First-principles data

Li2ZrN2 in P-3m1 | Boltzmann equation in the hybrid HSE06 | share of the lattice thermal conductivity that is tunnelling between modes at 300 K by the Boltzmann equation in HSE06 2.61 % | ratio of the best direction's lattice thermal conductivity to the worst's at 300 K by the Boltzmann equation in HSE06 2.03 | lattice thermal conductivity in its worst direction at 300 K by the Boltzmann equation in HSE06 8.36 W/(m K) | mean width of the phonons, as a share of their frequency, at 300 K by the Boltzmann equation in HSE06 1.89 % | mean lattice thermal conductivity in HSE06 at 300 K 14.1 W/(m K)
Ti2V4O9 in P-3c1, No. 165 | Boltzmann equation in the hybrid HSE06 | share of the lattice thermal conductivity that is tunnelling between modes at 300 K by the Boltzmann equation in HSE06 5.20 % | mean width of the phonons, as a share of their frequency, at 300 K by the Boltzmann equation in HSE06 1.20 %